DFT results

r2SCAN+U predicts that BaMn3(PO4)3 (space group Imma, no. 74) has a C44 of 33.1 GPa, a C55 of 44.0 GPa and a C66 of 47.6 GPa.

r2SCAN+rVV10 predicts that C10H5F5Fe (space group P2_1/m, no. 11) (remark: elastically unstable) has a C46 of 0.7 GPa.